| Compound | Symmetry | Case | Method | Remark | Surface energy [J/m²] | experiment |
|---|---|---|---|---|---|---|
| rock-salt PbTe | Fm3̄m | (0 0 1)-oriented surface, film thickness 19.3 Å | r²SCAN | doubtful: it includes the strain energy of another functional's geometry | 0.21 | - |
| W₂Si₃Ge | Amm2 | (0 1 0)-oriented surface, film thickness 6.9 Å | r²SCAN | - | 2.23 | - |
| CsRbF₂ | R3̄m | (112̄0)-oriented surface, film thickness 8.4 Å | PBE+D3 | doubtful: it includes the strain energy of another functional's geometry | 0.38 | - |
| Al₂Ga₃P₅ | I4̄m2 | (1 0 0)-oriented surface, film thickness 7.8 Å | LDA | doubtful: it includes the strain energy of another functional's geometry | 1.02 | - |
| VWSi₄ | Cmmm | (0 1 0)-oriented surface, film thickness 11.7 Å | optB88-vdW | doubtful: it includes the strain energy of another functional's geometry | 2.26 | - |
| Ga₃AlP₂As₂ | Cm | (0 1 0)-oriented surface, film thickness 4.0 Å | MACE-MPA-0 (machine-learned potential) | - | 0.61 | - |
| Ti₄CN | C2/m | (1 0 0)-oriented surface, film thickness 13.4 Å | LDA | doubtful: it includes the strain energy of another functional's geometry | 2.41 | - |
| TiMoN₂ | P3̄m1 | (101̄0)-oriented surface, film thickness 9.8 Å | GGA-PBEsol | - | 2.21 | - |
| SrTiNi₂Sb₂ | R3m | (112̄0)-oriented surface, film thickness 4.3 Å | LDA | doubtful: it includes the strain energy of another functional's geometry | 1.36 | - |
| rock-salt TiN | Fm-3m | (001) surface, 17.0 Å film | GGA-PBE | - | 1.23 | - |
| BiSeI | Pnma | (0 1 0)-oriented surface, film thickness 6.3 Å | PBE+D3(BJ) | doubtful: it includes the strain energy of another functional's geometry | 0.45 | - |
| Sr₂ZrTiO₆ | I4/m | (1 0 0)-oriented surface, film thickness 5.6 Å | rigid-ion Morse (force field) | - | 1.52 | - |
| RuAl₂ | I4/mmm | (1 1 0)-oriented surface, film thickness 4.5 Å | r²SCAN | - | 1.96 | - |
| NiAs-type CrTe | - | (112̄0)-oriented surface, film thickness 8.1 Å | PET-OMat-S (machine-learned potential) | - | 0.41 | - |
| In2O3 | Pbcn | (100) surface, 15.9 Å film | vdW-DF-C09 | doubtful: it includes the strain energy of another functional's geometry | 1.46 | - |
| AgCu | P4/nmm | (0 0 1)-oriented surface, film thickness 7.2 Å | PET-OMat-S (machine-learned potential) | - | 0.87 | - |
| alpha-Fe | - | (1 1 1)-oriented surface, film thickness 4.8 Å | EAM (force field) | - | 1.85 | Fe (Im-3m): mean surface energy = 2.17 J/m² |
| CaGa2 | P63/mmc | (10-10) surface, 7.7 Å film | LDA | doubtful: it includes the strain energy of another functional's geometry | 1.60 | - |
| BeF₂ | P6₂22 | (101̄1)-oriented surface, film thickness 13.3 Å | GGA-PBEsol | - | 0.70 | - |
| MgO | - | (1 1 0)-oriented surface, film thickness 8.9 Å | r²SCAN+rVV10 | doubtful: it includes the strain energy of another functional's geometry | 2.68 | MgO (Fm-3m): mean surface energy = 1 J/m² (298 K, in vacuum or inert gas) |
| SrAg2Si2 | I4/mmm | (100) surface, 8.6 Å film | SevenNet-0 (machine-learned potential) | - | 0.70 | - |
| zinc-blende CdO | - | (1 1 0)-oriented surface, film thickness 5.4 Å | MACE-MPA-0 (machine-learned potential) | - | 0.75 | CdO (Fm-3m): mean surface energy = 0.5 J/m² (rough surface enthalpy from heat of dissolution of powder, heat of solution calorimetry) |
| Ag | - | (0 0 1)-oriented surface, film thickness 8.1 Å | PET-OMAD-S (machine-learned potential) | - | 1.15 | Ag (Fm-3m): mean surface energy = 1.12 J/m² (solid at melting point) |
| MoFePt₂ | P4/mmm | (1 1 0)-oriented surface, film thickness 7.7 Å | EAM (force field) | - | 2.40 | - |
| NaMoSO | R3m | (112̄0)-oriented surface, film thickness 7.6 Å | r²SCAN+rVV10 | doubtful: it includes the strain energy of another functional's geometry | 0.25 | - |
| Y2Si3N4O3 | P-421m | (100) surface, 11.5 Å film | WC | - | 2.70 | - |
| Cu₂GaAl₂ | P3m1 | (112̄0)-oriented surface, film thickness 4.1 Å | GGA-PBEsol | - | 1.07 | - |
| LaMgSi | I4₁md | (1 1 0)-oriented surface, film thickness 4.6 Å | LDA | - | 1.10 | - |
| CuPt-ordered Ga2PAs | R3m | (11-20) surface, 3.9 Å film | PET-OMAD-S (machine-learned potential) | - | 0.62 | - |
| Zr₂CN | P4/mmm | (1 1 0)-oriented surface, film thickness 6.9 Å | GGA-PBEsol | - | 1.68 | - |
| hexagonal MoP | - | (112̄0)-oriented surface, film thickness 9.6 Å | GGA-PBEsol | doubtful: it includes the strain energy of another functional's geometry | 2.72 | - |
| CrSe | P6₃/mmc | (112̄0)-oriented surface, film thickness 7.4 Å | GGA-PBEsol | not the ground state | 0.73 | - |